Calculated properties

[DFT (r2SCAN)] calcium sulfate (I41/amd), (310) surface plane: γ_surf = 0.49 J/m2
[DFT (r2SCAN)] nickel indium oxide Ni3In2O8 (C2/m), (201) surface plane: γ_surf = 1.15 J/m2